DFT results

r2SCAN+rVV10 run on C4H6S3 in P21/c finished: per-atom electron population of the occupied C(2p) states = 3.2, per-atom electron population of the occupied H(1s) states = 0.7, H 1s-band center vs. VBM (occupied states) = -5.55 eV, per-atom electron population of the occupied S(3p) states = 4.1, S 3p-band center vs. VBM (occupied states) = -2.57 eV
r²SCAN run on CaAu8Bi3 in R3m finished: lightness (L*) = 81, a* value = 1, CIELAB b* = 1, chroma in the CIE L*a*b* colour space = 2
r²SCAN run on DyAsTe in Pnma finished: ΔE(VB1–VB2) = 0.00 eV
r²SCAN run on YBi2O4F in P4/mmm finished: average Bader volume per Y atom = 11.8 Å3, average Bader volume per Bi atom = 20.3 Å3, average Bader volume per O atom = 13.2 Å3, average Bader volume per F atom = 18.2 Å3
r2SCAN+rVV10 run on C16H12Br2N4Zn in P-1 finished: shortest C–H bond length = 1.08 Å, shortest C–N bond length = 1.31 Å, nearest-neighbour C–C distance = 1.37 Å, shortest Zn–N bond length = 2.02 Å, shortest Zn–Br bond length = 2.37 Å
r²SCAN run on Nb15W in Cmmm finished: density of states at the Fermi level with spin-orbit coupling = 1.29 per eV per atom, SOC-corrected cohesive energy = 6.43 eV/atom
r²SCAN run on UNiGa5 in P4/mmm finished: density of states at the Fermi level with spin-orbit coupling = 0.47 per eV per atom
r2SCAN shifted to the HSE06 gap run on RbK2IF8 in I-4m2 finished: n_∞ = 1.61, clamped-ion dielectric permittivity ε(∞) = 2.59, index of refraction n for 589 nm light = 1.64, long-wavelength birefringence = 0.002, double refraction for 589 nm light = 0.003, Abbe number (ν_d) = 28
r²SCAN run on MgZn2-type GdOs2 finished: incompressibility = 216 GPa
HSE run on eldfellite-type NaV(SO4)2 finished: calculated direct gap E_g^dir = 3.24 eV
r²SCAN run on Cr3Rh4Ir in I4/mmm finished: DOS at E_F = 0.78 per eV per atom
r2SCAN shifted to the HSE06 gap run on delafossite SmCuO2 finished: n_∞ = 2.06, clamped-ion dielectric permittivity ε(∞) = 4.24, index of refraction n for 589 nm light = 2.15, long-wavelength birefringence = 0.138, double refraction for 589 nm light = 0.176, Abbe number (ν_d) = 16